1. ZrHfN2I2 [R3m]: PBE+D3(BJ) C13 13.72 GPa, C33 54.91 GPa, C44 11.10 GPa, ν (Hill average) 0.282
2. Ge3Si3N8 [P31c]: PBE C13 106.0 GPa, C33 374.4 GPa, C44 106.8 GPa
3. SnGeSeTe [R3m]: LDA C13 29.62 GPa, C33 55.45 GPa, C44 39.65 GPa, ν (Hill average) 0.226
4. WTiAgNaO6 [R3]: PBE C13 68.15 GPa, C33 184.3 GPa, C44 23.16 GPa, ν (Hill average) 0.384, longitudinal wave speed cL in a polycrystal 4.892 km/s, S-wave velocity of the polycrystalline material 2.122 km/s
5. Mg2Cd2HgS5 (magnesium cadmium mercury sulfide) [R3m]: PBEsol C13 42.41 GPa, C33 93.10 GPa, C44 15.03 GPa
6. Ni2SSe [P-6m2]: PBEsol C13 112.7 GPa, C33 212.7 GPa, C44 6.75 GPa
7. ScInGa2O6 (scandium indium gallium oxide) [P-3m1]: PBEsol C13 142.1 GPa, C33 278.3 GPa, C44 99.07 GPa
8. Cd2MnS3 (cadmium manganese sulfide) [P3m1]: PBE (remark: not the ground state) C13 38.08 GPa, C33 88.48 GPa, C44 14.86 GPa, largest atomic spin magnetic moment 4.149 Bohr magnetons, ν (Hill average) 0.359
9. Ga2Al4PAs5 [P3m1]: PBEsol C13 37.67 GPa, C33 145.6 GPa, C44 36.76 GPa
10. Zn5S4Se [R3m]: PBEsol C13 44.45 GPa, C33 141.6 GPa, C44 27.99 GPa
11. Ga5In2P5As2 [R3m]: PBE C13 31.68 GPa, C33 139.0 GPa, C44 36.11 GPa
12. TaMoC2 (tantalum molybdenum carbide) [P-6m2]: PBEsol C13 165.4 GPa, C33 827.9 GPa, C44 171.1 GPa, ν (Hill average) 0.264, longitudinal wave speed cL in a polycrystal 7.140 km/s, S-wave velocity of the polycrystalline material 4.046 km/s
13. MgCdZn4O6 (magnesium cadmium zinc oxide) [P3m1]: PBEsol C13 101.1 GPa, C33 202.9 GPa, C44 27.48 GPa, ν (Hill average) 0.380
14. Li4BaN2 (lithium barium nitride) [I4_1/amd]: PBEsol C13 23.55 GPa, C33 124.1 GPa, C44 10.26 GPa, ν (Hill average) 0.321, longitudinal wave speed cL in a polycrystal 5.096 km/s, S-wave velocity of the polycrystalline material 2.619 km/s
15. MgCdZn2O4 (magnesium cadmium zinc oxide) [R3m]: PBEsol C13 87.53 GPa, C33 223.4 GPa, C44 24.39 GPa, ν (Hill average) 0.380
16. intermetallic Hf2RuNi [P4/mmm]: PBEsol C13 132.7 GPa, C33 254.5 GPa, C44 63.63 GPa, ν (Hill average) 0.332, longitudinal wave speed cL in a polycrystal 4.520 km/s, S-wave velocity of the polycrystalline material 2.268 km/s
17. Mg2AlNbO6 (magnesium aluminum niobium oxide) [R3]: PBE C13 78.57 GPa, C33 258.1 GPa, C44 71.00 GPa
18. scandium orthoaluminate [R3c]: PBE C13 92.70 GPa, C33 248.9 GPa, C44 97.51 GPa, ν (Hill average) 0.269, longitudinal wave speed cL in a polycrystal 8.881 km/s, S-wave velocity of the polycrystalline material 4.993 km/s [experiment: ScAlO3 (perovskite, Pnma): longitudinal speed of sound = 10.08 km/s (isotropic aggregate), transverse speed of sound = 5.72 km/s (isotropic aggregate)]
19. CdSnSb2 (cadmium tin antimonide) [P3m1]: optB88-vdW C13 18.25 GPa, C33 59.62 GPa, C44 9.36 GPa, ν (Hill average) 0.356, longitudinal wave speed cL in a polycrystal 3.016 km/s, S-wave velocity of the polycrystalline material 1.424 km/s
20. CuZnO2 (copper zinc oxide) [P3m1]: PBEsol C13 113.1 GPa, C33 218.9 GPa, C44 23.64 GPa
21. NiSnSb2 [R3m]: PBE C13 38.31 GPa, C33 69.37 GPa, C44 4.82 GPa, ν (Hill average) 0.426, longitudinal wave speed cL in a polycrystal 3.213 km/s, S-wave velocity of the polycrystalline material 1.155 km/s
22. YScInN3 [I4mm]: PBEsol C13 122.4 GPa, C33 271.0 GPa, C44 114.6 GPa, ν (Hill average) 0.245, longitudinal wave speed cL in a polycrystal 7.160 km/s, S-wave velocity of the polycrystalline material 4.161 km/s
23. Cd2HgZnS4 [P3m1]: LDA C13 55.17 GPa, C33 119.8 GPa, C44 14.93 GPa
24. Li4CdP2 (lithium cadmium phosphide) [R-3m]: BLYP C13 8.24 GPa, C33 87.07 GPa, C44 8.68 GPa, ν (Hill average) 0.251
25. Al3AsSb2 [P3m1]: PBEsol C13 30.06 GPa, C33 121.3 GPa, C44 24.31 GPa
26. AlGa2P2As [P3m1]: PBEsol C13 39.68 GPa, C33 162.3 GPa, C44 41.53 GPa
27. Mg2Zr3O8 (magnesium zirconium oxide) [P6_3mc]: PBE C13 66.84 GPa, C33 127.0 GPa, C44 30.27 GPa, ν (Hill average) 0.303
28. In2Ga3AlN6 (indium gallium aluminum nitride) [P3m1]: PBEsol C13 93.26 GPa, C33 345.1 GPa, C44 67.53 GPa
29. ScInN2 (scandium indium nitride) [R-3m]: PBE C13 88.18 GPa, C33 339.4 GPa, C44 76.32 GPa, ν (Hill average) 0.264, longitudinal wave speed cL in a polycrystal 7.010 km/s, S-wave velocity of the polycrystalline material 3.969 km/s
30. CdInAlO4 [R3m]: PBE C13 118.0 GPa, C33 270.6 GPa, C44 25.75 GPa, ν (Hill average) 0.380, longitudinal wave speed cL in a polycrystal 5.827 km/s, S-wave velocity of the polycrystalline material 2.560 km/s
31. NbTaCP [P-6m2]: PBEsol C13 60.09 GPa, C33 536.3 GPa, C44 65.39 GPa, ν (Hill average) 0.381
32. Al4P3As [R3m]: PBEsol C13 44.50 GPa, C33 159.9 GPa, C44 38.76 GPa, ν (Hill average) 0.274, empirically estimated Vickers hardness 6.661 GPa, longitudinal wave speed cL in a polycrystal 7.222 km/s